First-principles data

At the HSE06 level, antisite nitrogen on the aluminum sublattice in wurtzite aluminum nitride (P6$_3$mc) (net spin moment: 0 μB for charge +2, 1 μB for charge +1) shows a ΔQ in the one-dimensional configuration coordinate diagram (+2/+1) of 3.47 amu^½ Å and a maximum ionic displacement between the +2 and +1 charge states of 0.54 angstrom. According to r²SCAN-D4//ωB97X-D3(BJ), gaseous In(NCO)2 (name: bis(isocyanato)indium) (remark: not checked against measurements) has an ionisation energy (vertical) of 8.92 eV, an adiabatic ionization potential of 8.23 eV, a vertical electron affinity of 2.76 eV, an EA (adiabatic) of 3.39 eV and an E(neutral) − E(anion) at the anion's equilibrium geometry of 3.79 eV. At the r²SCAN + one-dimensional multiphonon theory with HSE06 coupling level, a gallium vacancy paired with hydrogen in an interstitial position in InGaZnO$_4$ (IGZO) (P2/m) (cation-ordered cell, M = 0 μB at charge 0, M = 1 μB at charge -1, metastable structure in charge state 0) (remark: one charge is never the lowest (negative U); a lower electronic state was found; other routes probably dominate; such values missed their lab check badly, and real capture can be far faster) shows a direct multiphonon hole capture cross-section at room temperature, charge state -1 of 9.5e-16 cm². According to transition-state theory on PBEsol, a single Mg adatom on Si(111), with one CH3 on each top Si atom (remark: the same calculation in r2SCAN+rVV10 missed its lab check on barriers; the prefactor is assumed, and may be tenfold off; only a scale, as the barrier is under 3 kT) has a hopping rate per path in the easiest direction at 25 °C of 5.5e+12 s⁻¹, a hopping rate per path in the easiest direction at 100 °C of 7.1e+12 s⁻¹, a hopping rate per path in the easiest direction at 250 °C of 1e+13 s⁻¹ and a hopping rate per path in the easiest direction at 400 °C of 1.3e+13 s⁻¹. According to r2SCAN, O-vacancy defect near the interface of an amorphous Al$_2$O$_3$ film on amorphous SiO$_2$ (0.5 Å into a-Al$_2$O$_3$ from interface 2, 3 Al neighbors, E$_F$ = E$_{VBM}$(a-Al$_2$O$_3$), O$_2$ molecule reference) (remark: one site in one model; includes a wider rearrangement of the stack; not converged with the cell's size; not checked against measurements) has a formation energy, charge state +1 of 3.86 eV. At the binary-encounter-Bethe (BEB) theory on Hartree-Fock orbitals with an ωB97M-V threshold level, gaseous pyridazine (remark: not checked against measurements) shows an electron-impact TICS at 70 eV of 11.2 Å², an electron-impact TICS at 100 eV of 11.1 Å², an electron-impact TICS at 200 eV of 8.99 Å², an electron-impact TICS at 500 eV of 5.37 Å² and an electron-impact TICS at 1000 eV of 3.28 Å². At the r2SCAN level, Sn substituting for Ni at the Σ3 (112)[1-10] symmetric tilt grain boundary in CsCl-type NiAl (substituting on the most compressed Ni site, one solute atom per 0.80 nm²) (remark: not checked against measurements) shows an energy of the segregated solute minus that of the solute on a substitutional site in bulk NiAl of 0.27 eV. According to LDA, wurtzite Al0.75Sc0.25N with La on 12.5% of the cation sites (stress-free, one quasi-random Al30Sc12La6N48 cell, lowest unconstrained path found for polarization reversal in 48 formula units) (remark: not checked against measurements) has a ΔE$_{sw}$ (switching barrier) of 43.5 meV per formula unit. At the detailed balance with unit sticking on RPBE//rev-vdW-DF2 level, Zn(C$_2$H$_5$)F adsorbed on the Mo(110) surface (remark: the same calculation in rev-vdW-DF2 missed its lab check on binding energies; some starts fell apart, so it may be short-lived) shows a base-10 logarithm of the desorption rate constant in s⁻¹ at 200 °C of 11.7, a base-10 logarithm of the desorption rate constant in s⁻¹ at 300 °C of 12.6 and a base-10 logarithm of the desorption rate constant in s⁻¹ at 400 °C of 13.2. According to HSE06, Cr on Si's site in zinc-blende GeSi (F-43m) (ordered model, neutral, 2 unpaired electrons) (remark: from a small supercell, whose images affect the defect strongly) has a direction-independent on-site spring constant k of chromium of 9.6 eV/Å². At the rev-vdW-DF2 level, an ordered monolayer of the alkyne C10H18 (R-C≡CH → RCC* + ½ H2, R = octyl) on clean Cu(100) single-crystal surface (grafting density 3.94 molecules/nm², 1 per simulation cell) (remark: not checked against measurements) shows an energy change per molecule on reaction of the gas with the uncoated surface (negative if energy is released) of -1.68 eV, a reaction energy per unit area relative to the uncoated surface and gas-phase molecules (negative = favorable) of -6.6 eV/nm² and a bare-substrate work function of 4.86 eV. According to PBE0-D3(BJ)//ωB97X-D3(BJ), S⁻ formation from gas-phase MgS by electron attachment with loss of atomic Mg (remark: not checked against measurements) has a 0 K thermochemical threshold energy of 0.02 eV.